First-principles data

When Co on the Mn site in zinc-blende MnN (1 of 16 replaced) is calculated with DFT-PBEsol (remark: doubtful: the average over energy may be far from the value at the Fermi level itself, and can even change the other way), the D(E) averaged from about 0.4 eV below to about 0.4 eV above E$_{F}$ is 0.900 states/eV per atom.
We ran DFT-PBEsol on HgGeS (11$\bar{2}$0) (P3m1, #156) (10.7 Å thick film) and found that its calculated electronic band gap is 0.87 eV.
When Fe substituting for Ni in Ni2SiO4 (Fd-3m) (1 in 8) is calculated with BLYP, the net magnetic moment of the simulation cell (spin only) is 18 Bohr magnetons and the largest local magnetic moment (spin contribution) is 3.614 Bohr magnetons.
When a (010) film of Ca$_{6}$Pd$_{5}$Ag intermetallic (film thickness ~15 Å, {110}-oriented with respect to the parent cubic axes) is calculated with MS-PBEl, the work function Φ is 2.69 eV.
When Pt$_{2}$Co$_{3}$Cu$_{3}$ intermetallic (C222, #21) is calculated with DFT-PBEsol, the formation enthalpy is 0.03 eV/atom.
We ran MACE-MPA-0 (machine-learned potential) on the (100) surface of Ru5Rh (C2/m) (4.7 Å film) and found that its specific surface energy is 2.78 J/m2.
When a (100) slab of MgLaPd$_{2}$Al intermetallic (P4/nmm, #129) (12.8 Å thick film) is calculated with MVS, the D(E) averaged from about 0.2 eV below to about 0.2 eV above E$_{F}$ is 0.628 states/eV per atom.
When CoCu3Al4 (P4/mmm) is calculated with MACE-MPA-0 (machine-learned potential), the formation enthalpy is -0.30 eV/atom.
We ran optB88-vdW on NiV$_{2}$Se$_{6}$ (nickel vanadium selenide) (C2/m, #12) and found that its D(E) averaged from about 0.4 eV below to about 0.4 eV above E$_{F}$ is 0.361 states/eV per atom.
When TiCo3Ni5 (Imm2) is calculated with DFT-PBEsol, the magnetic moment per atom is 0.61 μ_B/atom.
We ran DFT (r2SCAN) on a (100) slab of Zr$_{5}$TiC$_{6}$ (zirconium titanium carbide) (C2/m, #12) (13.8 Å thick film) and found that its work function Φ is 3.93 eV.
When KAgHfF$_{6}$ (potassium silver hafnium fluoride) (P312, #149) is calculated with DFT (r2SCAN), the unit cell dimension a is 6.035 angstrom and the c is 5.131 angstrom.
We ran r2SCAN+D4 on Mg$_{3}$CdCu$_{6}$Ga$_{2}$ intermetallic (P3m1, #156) (remark: doubtful: it includes the strain energy of another functional's geometry) and found that its ΔH$_{mix}$ relative to Mg$_{2}$Cu$_{3}$Ga (P63/mmc) and Cd$_{2}$Cu$_{3}$Ga (P63/mmc) is -6.681 meV/atom.
When BaCaZn$_{4}$O$_{6}$ (barium calcium zinc oxide) (C2/m, #12) is calculated with DFT (r2SCAN), the V/N is 12.6 Å³ per atom.
We ran DFT (r2SCAN) on Ga on the Hg site in Mg$_{3}$HgTe$_{4}$ (magnesium mercury telluride) (P$\bar{4}$3m, #215) (1 of 4 replaced) and found that its substitutional energy is 0.45 eV.
When a (110) slab of RhPdZnGa intermetallic (F$\bar{4}$3m, #216) (8.5 Å thick film) is calculated with DFT (r2SCAN) (remark: doubtful), the D(E) averaged from about 0.2 eV below to about 0.2 eV above E$_{F}$ is 0.370 states/eV per atom.